Simulation summary

At the ωB97X-D3(BJ) level, the gas-phase ligand-exchange reaction Rh(CH3)Cl2 + Al(CH3)3 → Rh(CH3)2Cl + Al(CH3)2Cl shows a Rh-C distance (new bond in the first product) of 1.97 Å, a Rh-C Mayer bond order (new bond in the first product) of 1.10, a Hirshfeld charge on the Rh in the first product of 0.41 e, a Al-Cl distance (new bond in the second product) of 2.11 Å, a Al-Cl Mayer bond order (new bond in the second product) of 1.14 and a Hirshfeld charge on the Al in the second product of 0.58 e.
According to ωB97X-D3(BJ), the gas-phase protolysis Rh(MeCp)(chd) + N2H4 → Rh(NH2NH)(chd) + MeCpH (MeCpH: 1-methylcyclopentadiene, chd: 1,3-cyclohexadiene) has a Rh-C distance (reacting bond in the first reactant) of 2.20 Å, a Rh-C Mayer bond order (reacting bond in the first reactant) of 1.85, a Hirshfeld charge on the Rh in the first reactant of 0.33 e, a H-N distance (reacting bond in the second reactant) of 1.02 Å and a H-N Mayer bond order (reacting bond in the second reactant) of 0.99.
According to ωB97X-D3(BJ), the product complex of the gas-phase protolysis Rh(cod)Cp + PH3 → Rh(PH2)(cod) + CpH (singlet; cod: 1,5-cyclooctadiene) has a Rh-C distance (bond that the reaction breaks) of 2.14 Å, a Rh-C Mayer bond order (bond that the reaction breaks) of 2.32, a H-P distance (bond that the reaction breaks) of 2.52 Å, a H-P Mayer bond order (bond that the reaction breaks) of 0.00, a Rh-P distance (bond that the reaction forms) of 2.42 Å and a Rh-P Mayer bond order (bond that the reaction forms) of 0.85.